First-principles data

r2SCAN+rVV10 gives SiTe2(0001) on an AlInN2(100) [wurtzite (11-20)] substrate (remark: this method failed a lab check: work of separation) an interfacial work of separation of 0.504 J m-2. r2SCAN+rVV10 with HSE06 band edges gives hexagonal BN(0001) covered by BaCu2O2(101) a VBO (BaCu2O2 relative to BN) of 3.12 eV and a CBO (BaCu2O2 relative to BN) of 0.188 eV. r2SCAN+rVV10 with HSE06 band edges predicts that the 2D heterostructure CaI2/ZrNBr has a CBO (CaI2 relative to ZrNBr) of 2.00 eV. r2SCAN+rVV10 gives La2O2Te (I4/mmm) a DFT (r2SCAN+rVV10) work of adhesion to the aluminum (111) surface of 0.43 J m-2, a r2SCAN+rVV10 interfacial energy with Al(111) of 1.55 J m-2 and a wetting ratio with the aluminum (111) surface calculated using r2SCAN with the rVV10 van der Waals correction of 0.196.